crystal; symmetry; case; theory; mass-weighted displacement ΔQ between the charge states (0/-1) [amu^½ Å]; largest displacement of an atom between the charge states (0/-1) [Å]
monoclinic HfO2; P21/c; Mn(Hf), net spin 3 μB at charge 0 and 4 μB at charge -1; r2SCAN meta-GGA; 2.41; 0.22